B2 VRu, Sb_{V} defect, 1 in 16 / DFT-PBEsol / substitutional energy: 0.58 eV
BaIr₄Ge₆ in #121, neutral v_{Ir} defect, 33-atom cell, from the pure elements / DFT-PBEsol / formation enthalpy: 2.05 eV
Ru₂Ni₂Cu in #139 / DFT-PBEsol / bulk modulus B0: 250 GPa
Mo₃RuN₄ in #187, Mn_{Mo} defect (site 4 of 4), 16.7% Mn / DFT-r2SCAN (remark: doubtful: this method may have relaxed the cell to another structure than the given one) / total magnetic moment per cell: 6.254 Bohr magnetons / largest local magnetic moment (spin contribution): 3.388 Bohr magnetons
Mg4CuIn in C2/c, (100) surface, 7.6 Å film / GAM / WF: 3.47 eV
ordered Al₀.₅Ga₀.₅Se in #8 / r2SCAN+D3(BJ) / enthalpy of formation: -0.76 eV/atom
In2Ga3AlSb6 in Pm, neutral Al-on-Ga antisite (site 3 of 3), 24-atom cell, from the pure elements / DFT-r2SCAN / formation enthalpy: -0.09 eV
CuAl₇ in #1, neutral v_{Al} defect (next to 8 Al and 4 Cu), 32-atom cell / HSE03 / average DOS within approximately ±0.4 eV of the Fermi level: 0.313 states/eV per atom
Al₂Ge₂O₇ in #227 / DFT-HSE06 / enthalpy of formation: -2.05 eV/atom
MgPd2Ga in Fm-3m, neutral Ga-on-Mg antisite, 32-atom cell / BEEF-vdW / average DOS within approximately ±0.4 eV of the Fermi level: 0.390 states/eV per atom
ordered Y₂Si₀.₇₅Ge₁.₂₅O₇ in #1 / DFT-PBEsol / orientationally averaged electronic relative permittivity εr,∞: 3.680 / direction-averaged n(0): 1.918
(001) SrNiO₃ surface in #62, 10.7 Å film / DFT-HSE06 / VBM depth below vacuum: 7.09 eV
RhGaSe3, sheet / DFT-HSE06 / VBM depth below vacuum: 6.05 eV
(110) YScAgCu surface in #216, 4.8 Å film / DFT-HSE06 / average DOS within approximately ±0.2 eV of the Fermi level: 0.758 states/eV per atom
BaRh₆Si₄ in #187, Pb_{Si} defect (9-fold site), 1 in 12 / DFT-r2SCAN / average DOS within approximately ±0.4 eV of the Fermi level: 0.365 states/eV per atom
BaAu in #62, Zn_{Au} defect, 1 in 16 / DFT-r2SCAN / substitutional energy: 1.23 eV
TaW₂MoSe₈ in #8 / r2SCAN+D3(BJ) / lattice parameter along the a axis: 26.52 Å / b lattice parameter: 3.340 Å / lattice parameter c: 5.784 Å / β (conventional cell): 102.6 °
Ir₃CuAl₄ in #123, neutral v_{Ir} defect (site 1 of 2), 32-atom cell, from the pure elements / DFT-PBEsol / formation enthalpy: 1.79 eV
Ti3MoNi2 in P4/mmm, neutral Ti vacancy (next to 4 Mo, 4 Ni and 6 Ti), 24-atom cell / DFT (LDA) / average DOS within approximately ±0.4 eV of the Fermi level: 1.119 states/eV per atom
(100) LaIr₂B₂C surface in #139, 9.6 Å film / DFT-HSE06 (remark: doubtful: it includes the strain energy of another functional's geometry) / surface formation energy: 2.08 J/m^2
ZrIr2In in I4/mmm, (100) surface, 6.4 Å film / vdW-DF-C09 / WF: 4.08 eV
ZrTi₂N₃ in #164, O_{N} defect (site 2 of 4), 1 in 24 / DFT-r2SCAN / lattice parameter along the a axis: 3.083 Å / lattice parameter c: 15.10 Å / ⟨dNN⟩ (dopant site, 6-fold coordination): 2.233 Å / relative change in volume per atom: 0.165 %
FeRh2Pt in I-4m2, (100) surface, 5.7 Å film / DFT-r2SCAN / surface formation energy: 2.38 J/m^2
PtPd2Te3Se3 in P3m1 / DFT-PBEsol / volume: 21.5 Å³ per atom